{"formula": "Ag/1T-HfS2 monolayer with one upper-face S monovacancy (one Ag atom, no substrate)", "xc": "HSE06+rVV10 on r2SCAN+rVV10 geometries", "remark": "the same calculation in r2SCAN+rVV10 missed its lab check", "binding energy (at its deepest site, against the free atom, positive if bound) [eV]": 3.15, "energy relative to the free atom (at the transition state for passing through) [eV]": 0.21, "energy relative to an adatom on the pristine sheet (at its deepest site) [eV]": -1.82, "energy relative to an adatom on the pristine sheet (at the transition state for passing through) [eV]": 1.55}
{"formula": "one Cs atom on free-standing pristine monolayer 1T-PtSe2", "xc": "r2SCAN+rVV10", "remark": "this method missed its lab check", "binding energy (at its deepest site, against the free atom, positive if bound) [eV]": 2.22, "energy relative to bulk Cs (at its deepest site) [eV]": -1.44}
{"formula": "one Au atom on unsupported monolayer h-BN with a di-vacancy defect", "xc": "r2SCAN+rVV10", "remark": "this method missed its lab check", "binding energy (at its deepest site, against the free atom, positive if bound) [eV]": 6.04, "energy relative to the free atom (at the transition state for passing through) [eV]": -5.91, "energy relative to bulk Au (at its deepest site) [eV]": -2.22, "energy relative to bulk Au (at the transition state for passing through) [eV]": -2.10, "energy relative to an adatom on the pristine sheet (at its deepest site) [eV]": -5.49, "energy relative to an adatom on the pristine sheet (at the transition state for passing through) [eV]": -5.37}
{"formula": "cubic Al (aluminum)", "sg": "Fm-3m", "case": "defect pair formed by two off-centre F-on-Al substitutionals, 108-site supercell", "xc": "PBEsol on rescaled r2SCAN geometries", "remark": "the same calculation in r2SCAN missed its lab check on indium's pairs in Cu and Ag; takes r2SCAN's k-mesh correction, which is too large for this functional; may include binding to the vacancy beside F; the two sharing one site, which wasn't tried, may be lower; the interaction reaches far, so further shells and periodic images may matter", "binding energy (of the most stable configuration found, positive if they attract) [eV]": 0.946}